DFT results

Experiment gives BiTaO4 (phase not stated) a band gap of 2.6 eV. According to CAM-B3LYP, BiTaO4 (Pnna) (on the r2SCAN structure) has a computed band gap Eg of 7.5 eV.
In experiments on GaF3 (R-3c), a = 5, c = 12.97 Å (VF3 type). According to vdW-DF3-opt2, GaF₃ (R3̄c) has a lattice parameter along the a axis of 4.910 Å and a c of 13.244 Å.
In the lab, YB4 (P4/mbm) shows a formation enthalpy of -261.7 kJ/mol (UB4 type, 298 K, reaction calorimetry with Pt). According to PBE0, YB₄ (P4/mbm) has a heat of formation of -0.6 eV/atom.
At the DFT-HSE06 level, olivine-type Mg₂GeSe₄ shows a heat of formation of -1.0 eV/atom.